DFT-r2SCAN run on Mn2 Ta1 V1 (Fm-3m) finished: hyperbolic bandwidth = 0.00 eV, chroma = 1, CIELAB lightness = 83, CIELAB a* = 0.00, b* component in CIE L*a*b* color space = 1, minimum ħω_p over polarizations = 3.68 eV
DFT-r2SCAN run on Ge2 Se3 (R-3m) finished: hyperbolic bandwidth = 0.00 eV, chroma = 4, CIELAB lightness = 70, CIELAB a* = 0.00, b* component in CIE L*a*b* color space = 4, minimum ħω_p over polarizations = 3.56 eV
DFT-r2SCAN run on Hg2 In4 Mn1 Sn2 (C2/m) finished: hyperbolic bandwidth = 0.00 eV, chroma = 1, CIELAB lightness = 89, CIELAB a* = 0.00, b* component in CIE L*a*b* color space = 1, minimum ħω_p over polarizations = 2.90 eV
DFT-r2SCAN run on La2C3 (I-43d) finished: hyperbolic bandwidth = 0.00 eV, chroma = 20, CIELAB lightness = 68, CIELAB a* = -8, b* component in CIE L*a*b* color space = 18, minimum ħω_p over polarizations = 1.40 eV
DFT-r2SCAN run on alpha-iron disilicide finished: hyperbolic bandwidth = 0.00 eV, chroma = 2, CIELAB lightness = 73, CIELAB a* = 0.00, b* component in CIE L*a*b* color space = 2, intermediate principal plasma energy normalized to the largest = 0.85
DFT-r2SCAN run on Zr3S4 (Cmmm) finished: hyperbolic bandwidth = 0.00 eV, chroma = 46, CIELAB lightness = 79, CIELAB a* = -1, b* component in CIE L*a*b* color space = 46, minimum ħω_p over polarizations = 4.58 eV
DFT-r2SCAN run on Mg1 Pd1 Sn1 (Pnma) finished: hyperbolic bandwidth = 0.00 eV, chroma = 0.0, CIELAB lightness = 80, CIELAB a* = 0.00, b* component in CIE L*a*b* color space = 0.0, minimum ħω_p over polarizations = 2.84 eV
DFT-r2SCAN run on Ca4MnGe (P4/nmm) finished: hyperbolic bandwidth = 0.00 eV, chroma = 7, CIELAB lightness = 72, CIELAB a* = -6, b* component in CIE L*a*b* color space = 4, minimum ħω_p over polarizations = 0.75 eV
DFT-r2SCAN run on Ta5N6 (P63/mcm) finished: hyperbolic bandwidth = 0.00 eV, chroma = 2, CIELAB lightness = 74, CIELAB a* = 2, b* component in CIE L*a*b* color space = 1, minimum ħω_p over polarizations = 2.79 eV
DFT-r2SCAN run on Ca1 Nd3 Sc4 Te8 (R-3m) finished: hyperbolic bandwidth = 0.00 eV, chroma = 30, CIELAB lightness = 42, CIELAB a* = 23, b* component in CIE L*a*b* color space = -18, minimum ħω_p over polarizations = 3.82 eV
DFT-r2SCAN run on Ir2 Ni1 Sc4 (R-3m) finished: hyperbolic bandwidth = 0.00 eV, chroma = 11, CIELAB lightness = 73, CIELAB a* = 5, b* component in CIE L*a*b* color space = 9, minimum ħω_p over polarizations = 4.09 eV
DFT-r2SCAN run on Al2 I4 La3 (P21/m) finished: hyperbolic bandwidth = 0.04 eV, chroma = 9, CIELAB lightness = 56, CIELAB a* = 9, b* component in CIE L*a*b* color space = 3, minimum ħω_p over polarizations = 0.12 eV